{"compound": "ZnY₂Cu₂", "space_group": "P4/mbm, No. 127", "method": "r²SCAN-L", "remark": "doubtful: it includes the strain energy of another functional's geometry", "ΔE_f [eV per atom]": -0.27}
{"compound": "GaAl₅P₅As", "space_group": "P3m1, No. 156", "system": "-2.4% isotropic strain within the (0001) plane", "method": "HSE06", "strain perpendicular to the (0001) plane [%]": 1.395}
{"compound": "MgPo (magnesium polonide)", "space_group": "F4̄3m, No. 216", "method": "PET-MAD-S 1.6 (machine-learned potential)", "ΔE_f [eV per atom]": -0.78}
{"compound": "MgLuNi₂P₂", "space_group": "P3̄m1, No. 164", "system": "same cell size and shape as MgLaNi₂P₂", "method": "HSE12s", "theoretical bandgap energy [eV]": 0.00}
{"compound": "C4H6N4O3Se2", "space_group": "P-1", "system": "on the lattice of C4H6N4O3S2", "method": "r²SCAN+D3(BJ)", "hole effective mass m_h* harmonically averaged over directions [m0]": 3.942}
{"compound": "PdAu", "space_group": "R3̄m, No. 166", "method": "LDA", "average volume per atom [A^3/atom]": 15.4}
{"compound": "Rb₂CoF₆", "space_group": "Fm3̄m, No. 225", "system": "-2.4% uniaxial deformation along [001]", "method": "r²SCAN+rVV10", "maximum spin magnetic moment on a single atom [Bohr magnetons]": 3.463, "elastic strain energy [meV per atom]": 0.652, "uniaxial stress (+ tensile, − compressive) [GPa]": -0.525}
{"compound": "Pb₃In₄O₉", "space_group": "R32, No. 155", "method": "PBEsol", "theoretical min. direct gap [eV]": 1.991}